Calculated properties

- monoclinic HfO2 (P21/c), interstitial Ta, charge +2, spin 1/2, about C1 symmetry, nucleus: O with 1 Ta at 2.10 Å and 3 Hf at 2.13 to 2.21 Å, 2.1 Å from the atom with the most spin: PBEsol on HSE06 geometries a_iso(¹⁷O) 0.36 MHz, axial component of the ¹⁷O hyperfine tensor, (A∥ − A_iso)/2 -5.11 MHz, eQV_zz/h at the ¹⁷O nucleus 1.97 MHz, net unpaired spin inside the atomic Voronoi polyhedron 0.054 electrons
- alpha-quartz SiO2, point defect Si_i, charge +1, spin 1/2, about C1 symmetry, nucleus: O with 2 Si at 1.60 to 1.64 Å, 2.78 Å from the atom with the most spin: PBEsol on HSE06 geometries (remark: the state is in doubt) a_iso(¹⁷O) -33.3 MHz, axial component of the ¹⁷O hyperfine tensor, (A∥ − A_iso)/2 -7.41 MHz, eQV_zz/h at the ¹⁷O nucleus -5.03 MHz, net unpaired spin inside the atomic Voronoi polyhedron 0.068 electrons